Simulation summary

Te incorporated on the O sublattice in monoclinic hafnium dioxide (on O bonded to 3 Hf at 2.08 Å on average, magnetization 0 μB per cell at charge +2 and 1 μB per cell at charge +1) was studied in DD-r²SCAN (remark: it has rearranged away from the named sites; a lower electronic state was found; one charge is never the lowest (negative U); the host also self-traps holes; such values missed their lab check), where its emission width at 0 K (hole capture at charge +1) equals 0.48 eV.